Computed values

Co₂AsI [P-6m2, #187]
functional: GGA-PBE
calculated band gap: 0.00 eV

CaHBr [P4/nmm], sheet, 3 layers
functional: r2SCAN+D4
electron affinity (EA): 2.55 eV

Al₃Zn₂, film, in (010) orientation,, ≈14-Å-thick layer, film plane {110} in the underlying cubic frame, outermost Al exchanged for Ga
functional: GGA-PBEsol
remark: doubtful
density of states within about 0.2 eV of the Fermi energy: 0.391 states/eV per atom

HfGa2-type Al₂Ti, (001) surface, 18.1 Å thick
functional: GGA-PBE
surface energy γ: 1.67 J/m2

PbCs₂GeIBr₅ [I4mm, #107]
functional: PET-OMat-S (machine-learned potential)
largest normal-mode wavenumber at the simulation cell's Brillouin-zone center: 152.6 cm-1

Ni₃Pt, film, in (111) orientation,, ~8 Å thick, outermost Pt replaced by Al
functional: GGA-PBE
density of states within about 0.2 eV of the Fermi energy: 1.441 states/eV per atom
spin polarization near EF: -61.55 %
largest atomic spin magnetic moment: 0.454 μ_B

Si₄GeC₃ [P-43m, #215], nitrogen substitutional on germanium (NGe), 1/4 substitution
functional: PBE+D3(BJ)
density of states within about 0.4 eV of the Fermi energy: 0.050 states/eV per atom

ferroelectric lithium metatantalate [R3c, #161], neutral oxygen self-interstitial (Oᵢ), 40-atom host supercell
functional: HSE06@PBE
calculated largest Eg near the Fermi energy: 5.185 eV
calculated gap between the highest occupied and lowest unoccupied levels: 5.185 eV
measured: undoped LiTaO3 (R3c): band gap = 4.7 eV

Ti₈C₅ [R-3m, #166], oxygen substitutional on carbon (OC) (site 2 of 3), 1/20 substitution
functional: GGA-PBEsol
substitutional energy: -4.16 eV

anatase hafnium(IV) oxide, (001) surface, 5.2 Å thick
functional: r²SCAN
ionization potential: 6.13 eV

SnSi₂Ge₃ [P3m1, #156], (11-20) surface, 8.1 Å thick hydrogen-passivated film
functional: WC
electron affinity (EA): 3.27 eV

ordered Mg₀.₅Zn₀.₅F₂ [Cmmm, #65], (100) surface, 6.7 Å thick
functional: PBE0@PBE
ionization potential: 11.44 eV

Ag3Cl2Br [Immm], Mg substituting for Ag (site 1 of 2), 1 in 15
functional: MACE-MPA-0 (machine-learned potential)
substitutional energy: -2.81 eV

ordered Al₁.₅Ga₀.₅O₃ [R3, #146], cadmium substitutional on aluminum (CdAl) (site 3 of 3), 1/12 substitution
functional: GGA-PBEsol
remark: doubtful
substitutional energy: 7.74 eV

CoLaSi [P4/nmm, #129], neutral hydrogen in an interstitial position (Hᵢ), 24-atom host supercell, chemical potentials taken from the elemental phases
functional: GGA-PBEsol
formation energy E_f: -0.59 eV

ordered Ge₀.₂₅Si₀.₇₅ [P3m1, #156], magnesium substitutional on silicon (MgSi) (site 5 of 9), 1/27 substitution
functional: MACE-MPA-0 (machine-learned potential)
substitutional energy: 1.20 eV